Within r²SCAN + T-matrix and Boltzmann transport, In on the C site (In_C) in β-CSi (charge state +1, 2 unpaired electrons, free-carrier scattering neglected, defect concentration 1 × 10²⁰ cm⁻³) (remark: this method missed its lab check on dopants that give free carriers; the defect's scattering is probably a little low; leaves out scattering by the defect's spin or reorientation; may not be converged in the phonon mesh; rough, as its electronic state depends on the k-points) is found to have a reduction of the lattice thermal conductivity at 300 K of 73 % and an added thermal resistivity at 300 K of 5.2 m K/kW.